Computed values

Q: What does MACE-MPA-0 (machine-learned potential) give for β-W (+1% [110] uniaxial strain, lateral dimensions fixed)?
A: The lowest ω<sub>opt</sub>(Γ) (< 0 if imaginary) is 66.33 cm⁻¹.

Task: estimate the GGA-PBEsol result for delafossite YCuO<sub>2</sub> (#166) (uniaxially strained by -1% along [11-20]).
Answer: lowest ω<sub>opt</sub>(Γ) (< 0 if imaginary) 123.5 cm⁻¹, ⟨ε<sub>∞</sub>⟩ 5.073 and direction-averaged n(0) 2.252

Task: estimate the GGA-PBEsol result for monoclinic NiP<sub>2</sub> (#15) ((010) plane strained biaxially by +3%).
Answer: lowest ω<sub>opt</sub>(Γ) (< 0 if imaginary) 99.38 cm⁻¹

Task: estimate the r2SCAN meta-GGA result for HgNi (Pm-3m) (-2.25% biaxial strain in the (001) plane, other dimensions held).
Answer: lowest ω<sub>opt</sub>(Γ) (< 0 if imaginary) 195.7 cm⁻¹